When the gas-phase dissociative electron attachment e⁻ + SiMe2(OMe)2 → SiMe(OMe)2⁻ + CH3 is calculated with CCSD(T)//ωB97X-D3(BJ) (remark: not checked against measurements), the thermochemical threshold energy at 0 K is 2.91 eV. We ran harmonic transition-state theory on r²SCAN+rVV10//rev-vdW-DF2 on CHC* → C2* + H* on Ni/Si-terminated NiSi(111) (remark: the same calculation in rev-vdW-DF2 missed its lab check on barriers; the surface itself rearranges) and found that its log10 of the forward rate constant in s⁻¹ (200 °C) is 5.1, its log10 of the forward rate constant in s⁻¹ (300 °C) is 6.6, its log10 of the forward rate constant in s⁻¹ (400 °C) is 7.7 and its log10 of the backward rate constant in s⁻¹ (300 °C, per site at unit coverages) is 4.4.